Simulation summary

Crystal  Space group  Theory  Volume [Å³/atom]
BaSiO2Cl2  P63/mmc  r2SCAN+rVV10  23.0
Ac3SbSe2  P63/mmc  r2SCAN+rVV10  33.8
Fe3NiO6  P21  r2SCAN+U  10.0
Bi4Pt3Gd4  P-43m  DFT (r2SCAN)  27.1
Sr2BN5  R-3m  r2SCAN+rVV10  17.9
RuFePb2O6  R3  r2SCAN+rVV10  12.2
ArCr2CBr2  P-3m1  r2SCAN+rVV10  18.7
NiCs2O2  I4/mmm  DFT (r2SCAN)  26.3